compound; space group; theory; remark; ΔE_mix vs. Fd-3m C and Fd-3m Si [meV atom⁻¹]
Si7C; P-43m, No. 215; Tersoff (force field); -; 84.44
Si5C3; P-43m, No. 215; Tersoff (force field); -; -125.5
SiC3; P-4m2, No. 115; MS2; doubtful: the cell and its end members may not have kept one structure; 457.9
Si3C5; P-43m; PBE; doubtful; 173.1
3C-silicon carbide; F-43m, No. 216; revPBE; -; -238.0